First-principles data

CCNH adsorbed on Pt(111) by r²SCAN+rVV10//rev-vdW-DF2 (remark: the same calculation in rev-vdW-DF2 missed its lab check) => formation energy (against CH4(g), NH3(g) and H2(g)) 3.59 eV
CH3CH2O on PF3-precovered Rh(111) (3.0 PF3/nm²), simulation cell of 1.01 nm² in the surface plane by r²SCAN+rVV10//rev-vdW-DF2 (remark: the same calculation in rev-vdW-DF2 missed its lab check on clean surfaces; the slab's lower magnetic state isn't used) => formation energy (against CH4(g), H2O(g) and H2(g)) 1.12 eV, change in adsorption energy from the clean surface (positive if weaker) -0.07 eV
hydrogen interstitial (H_i) in the vicinity of the monolayer WS2/a-HfO2 interface, 0.4 Å into the monolayer WS2 from interface 1, bonded to 1 O at charge +1, bonded to 1 Hf at charge -1, Fermi level at the VBM of monolayer WS2, against H2 molecules by r²SCAN+rVV10 (remark: one site in one model; its depth differs with its charge; not checked against measurements) => formation energy (charge -1) 2.02 eV
near-interfacial O_i defect in an a-HfO2/a-InGaZnO4 stack, 1.6 Å into the amorphous InGaZnO4 from interface 1, bonded to 1 In + 1 O + 1 Zn at charge 0, bonded to 1 Hf + 1 In + 1 Zn at charge -2, Fermi level at the VBM of amorphous InGaZnO4, against O2 molecules by r²SCAN (remark: one site in one model; not checked against measurements) => formation energy (charge 0) 0.59 eV, formation energy (charge -1) 1.96 eV
RuCl(CO)3 adsorbed on Al/Ru-terminated RuAl(110) by rev-vdW-DF2 (remark: this method missed its lab check) => formation energy (against Ru(s), CH4(g), H2O(g), HCl(g) and H2(g)) 1.79 eV
CH2CHCH adsorbed on the (100) facet of NiAl with Al as the terminating layer by optB88-vdW//rev-vdW-DF2 (remark: the same calculation in rev-vdW-DF2 missed its lab check) => formation energy (against CH4(g) and H2(g)) 1.71 eV
Al vacancy near the interface of pseudomorphic Al0.25Ga0.75N on GaN(0001), 4.2 Å into the Al0.25Ga0.75N from interface 1, the Ga face, (0001), of GaN against Al0.25Ga0.75N, at a site bonded to 4 N, Fermi level at the VBM of GaN, against fcc Al by HSE (remark: one site in one model; the defect moves or rebonds away from this site; a hybrid's energy for a metal is a doubtful reference; not checked against measurements) => formation energy (charge +4) 6.92 eV, formation energy (charge +3) 7.01 eV, formation energy (charge +2) 7.91 eV
V_O near the m-ZrO2(001)/a-SiO2 interface, 0.5 Å into the monoclinic ZrO2 from interface 2, at a site bonded to 1 Si + 2 Zr, Fermi level at the VBM of monoclinic ZrO2, against O2 molecules by r²SCAN (remark: one site in one model; not checked against measurements) => formation energy (charge +1) 3.19 eV, formation energy (charge 0) 5.95 eV
COOH adsorbed on a (110) molybdenum surface already carrying 2.3 acetylacetonate groups per square nanometer, 1.75 nm² cell, acac: acetylacetonate by RPBE//rev-vdW-DF2 (remark: the same calculation in rev-vdW-DF2 missed its lab check on clean surfaces; the layer has a lower arrangement that the search missed) => formation energy (against H2O(g), CH4(g) and H2(g)) 2.14 eV
HCOO adsorbed on O-precovered Ru(0001) with 5.9 O atoms per nm², simulation cell of 1.02 nm² in the surface plane by RPBE//rev-vdW-DF2 (remark: the same calculation in rev-vdW-DF2 missed its lab check on clean surfaces) => formation energy (against H2O(g), CH4(g) and H2(g)) 1.80 eV, change in adsorption energy from the clean surface (positive if weaker) 0.23 eV
SiH2CH3 on the Si-terminated (111) surface of NiSi2 precovered with 9.5 Cl/nm², simulation cell of 1.15 nm² in the surface plane by r²SCAN+rVV10//rev-vdW-DF2 (remark: the same calculation in rev-vdW-DF2 missed its lab check on clean surfaces; the surface itself rearranges; the layer rearranges into a higher form than its reference, and a lower one may exist) => formation energy (against CH4(g), SiH4(g) and H2(g)) 0.80 eV, change in adsorption energy from the clean surface (positive if weaker) 1.38 eV
Si-site vacancy in the interface region of SiO2 on a 4H-SiC(1-100) substrate, 2.1 Å into the 4H-SiC from interface 2, at a site bonded to 4 C, Fermi level at the VBM of 4H-SiC, against Si by HSE (remark: one site in one model; the defect moves or rebonds away from this site; includes a wider rearrangement of the stack; not checked against measurements) => formation energy (charge +2) 2.55 eV, formation energy (charge +1) 3.71 eV, formation energy (charge 0) 6.19 eV
Sb_Si near the Si4O5N2/Si(001) interface, 1.2 Å into the amorphous Si4O5N2 from interface 2, at a site bonded to 1 N + 3 O, Fermi level at the VBM of Si, against rhombohedral Sb and Si by HISS (remark: one site in one model; not converged with the cell's size; not checked against measurements) => formation energy (charge +1) 4.16 eV, formation energy (charge 0) 5.28 eV
substitutional N on an O site near the amorphous SiO2/amorphous InGaZnO4 interface, 3.0 Å into the amorphous InGaZnO4 from interface 1, at a site bonded to 1 Ga + 1 In + 2 Zn, Fermi level at the VBM of amorphous InGaZnO4, against N2 molecules and O2 molecules by HSE (remark: one site in one model; not checked against measurements) => formation energy (charge -1) 6.63 eV
SiF3 on the Si-terminated IrSi(011) surface (axes b < a < c) with a precoverage of 15.3 Si per nm², simulation cell of 1.57 nm² in the surface plane by RPBE//rev-vdW-DF2 (remark: the same calculation in rev-vdW-DF2 missed its lab check on clean surfaces; the surface itself rearranges; the layer is metastable) => formation energy (against HF(g), SiH4(g) and H2(g)) -4.08 eV, change in adsorption energy from the clean surface (positive if weaker) 0.03 eV
C-site vacancy in the interface region of Al2O3 on a 4H-SiC(0001) substrate, 1.4 Å into the 4H-SiC from interface 1, the Si face, (0001), of 4H-SiC against Al2O3, at a site bonded to 4 Si, Fermi level at the VBM of 4H-SiC, against graphite by HISS (remark: one site in one model; the defect moves or rebonds away from this site; not converged with the cell's size; not checked against measurements) => formation energy (charge +4) -1.13 eV, formation energy (charge +3) -0.52 eV
SiCl2CH3 adsorbed on Si-terminated Mo5Si3(110) by RPBE//rev-vdW-DF2 (remark: the same calculation in rev-vdW-DF2 missed its lab check) => formation energy (against CH4(g), SiH4(g), HCl(g) and H2(g)) -1.21 eV
COOH on Ir(111) in the presence of preadsorbed EtCp (1.9 ligands/nm²), simulation cell of 1.61 nm² in the surface plane by r²SCAN+rVV10//rev-vdW-DF2 (remark: the same calculation in rev-vdW-DF2 missed its lab check on clean surfaces) => formation energy (against H2O(g), CH4(g) and H2(g)) 1.11 eV
Zr(C2H4)F3 adsorbed on Al-terminated D023-ZrAl3(110) by optB88-vdW//rev-vdW-DF2 (remark: the same calculation in rev-vdW-DF2 missed its lab check) => formation energy (against Zr(s), CH4(g), HF(g) and H2(g)) -5.57 eV
SiHI2 adsorbed on Co/Si-terminated CoSi(100) precovered with 4.3 PF3 per nm², 1.17 nm² cell by r²SCAN+rVV10//rev-vdW-DF2 (remark: the same calculation in rev-vdW-DF2 missed its lab check on clean surfaces; the slab's lower magnetic state isn't used) => formation energy (against HI(g), SiH4(g) and H2(g)) -2.37 eV, change in adsorption energy from the clean surface (positive if weaker) 1.76 eV
N vacancy near the Si3N4/polar-GaN interfaces, 3.7 Å from the N-face GaN (000-1) interface (interface 2) into the amorphous Si3N4, bonded to 3 Si, E_F at the GaN VBM, N2-molecule reservoir by HISS (remark: one site in one model; includes a wider rearrangement of the stack; the carrier is trapped on other atoms nearby; not converged with the cell's size; not checked against measurements) => formation energy (charge 0) 1.30 eV
substitutional In on an Al site near the amorphous Al2O3/amorphous In3GaZn2O8 interface, 5.3 Å into the amorphous Al2O3 from interface 1, at a site bonded to 5 O, Fermi level at the VBM of amorphous In3GaZn2O8, against tetragonal In and fcc Al by HSE (remark: one site in one model; a hybrid's energy for a metal is a doubtful reference; not checked against measurements) => formation energy (charge 0) 4.71 eV
As vacancy near the interface of pseudomorphic Al0.25Ga0.75As on GaAs(001), 7.8 Å into the Al0.25Ga0.75As from interface 2, at a site bonded to 1 Al + 3 Ga, Fermi level at the VBM of GaAs, against grey As by HISS (remark: one site in one model; not checked against measurements) => formation energy (charge +3) 3.30 eV, formation energy (charge +2) 3.50 eV, formation energy (charge +1) 3.48 eV, formation energy (charge 0) 4.42 eV, formation energy (charge -1) 5.35 eV
Pt(CH3)3Cp adsorbed on Si-terminated PtSi(011) (axes b < a < c) precovered with 5.7 I per nm², simulation cell of 1.58 nm² in the surface plane by r²SCAN+rVV10//rev-vdW-DF2 (remark: the same calculation in rev-vdW-DF2 missed its lab check on clean surfaces) => formation energy (against Pt(CH3)3Cp(g)) -0.51 eV
interstitial H atom near the interface of In0.5Ga0.5As strained in-plane to InP(001), 7.0 Å into the InP from interface 1, bonded to 1 P at charge +1, bonded to 1 In at charge -1, Fermi level at the VBM of In0.5Ga0.5As, against H2 molecules by HISS (remark: one site in one model; not checked against measurements) => formation energy (charge 0) 1.80 eV
O vacancy near the interface of amorphous SiO2 on single-layer MoS2, in a-SiO2, 6.5 Å from interface 2, site bonded to 2 Si, E_F at the monolayer MoS2 VBM, referenced to molecular O2 by HSE06+D3(BJ) (remark: one site in one model; not checked against measurements) => formation energy (charge 0) 5.36 eV
an O vacancy in amorphous In-Ga-Sn-Zn oxide (In:Ga:Sn:Zn = 2:1:1:2), mean over sites, Fermi level at the conduction band minimum, against ½O2 by HISS (remark: a learned potential made the glass; not checked against measurements; some of its traps are shallow in r2SCAN, and may ionise in a larger cell) => formation energy (charge 0) 3.92 eV
cyclo[CH(SiCl)CHCHCHCH] adsorbed on Sc/Si-terminated ScSi(010) (axes c < a < b) by rev-vdW-DF2 (remark: this method missed its lab check; some starts fell apart, so it may be short-lived) => formation energy (against HCl(g), SiH4(g), CH4(g) and H2(g)) 4.06 eV
fluorine interstitial defect in amorphous In-Ga-Zn oxide of metal composition In:Ga:Zn = 3:1:1, site where it relaxes to a fluoride ion in the -1 charge state, d(F–In) = 2.17, 2.29, 2.35 Å, E_F = E_C, μ_F = ½E(F2) by HSE (remark: a learned potential made the glass; not checked against measurements; one site in one model) => formation energy (charge -1) -3.11 eV
interstitial O near the interface of Al2O3 on Al0.25Ga0.75N(0001), 0.5 Å into the Al0.25Ga0.75N from interface 1, the Ga face, (0001), of Al0.25Ga0.75N against Al2O3, bonded to 1 Al + 3 Ga at charge +2, bonded to 1 Al + 2 Ga at charge -2, Fermi level at the VBM of Al0.25Ga0.75N, against O2 molecules by HISS (remark: one site in one model; includes a wider rearrangement of the stack; the defect moves or rebonds away from this site; not checked against measurements) => formation energy (charge +2) -2.52 eV, formation energy (charge +1) -1.33 eV
N on O's site near the interface of amorphous HfO2 on amorphous InGa3Zn2O8, 0.6 Å into the amorphous InGa3Zn2O8 from interface 1, at a site bonded to 1 Ga + 1 Hf + 1 Zn, Fermi level at the VBM of amorphous InGa3Zn2O8, against N2 molecules and O2 molecules by r²SCAN (remark: one site in one model; includes a wider rearrangement of the stack; not converged with the cell's size; an unsure charge correction; not checked against measurements) => formation energy (charge +5) -2.64 eV
SiH3SiH2SiH2 adsorbed on the CO-precovered Si-terminated CoSi2(111) surface (3.6 CO/nm²), simulation cell of 1.12 nm² in the surface plane by RPBE//rev-vdW-DF2 (remark: the same calculation in rev-vdW-DF2 missed its lab check on clean surfaces) => formation energy (against SiH4(g) and H2(g)) 0.37 eV